Calculated properties

## rock-salt TaC
r2SCAN+rVV10 results
work of adhesion to Ni(111) by r2SCAN+rVV10: 3.39 J/m²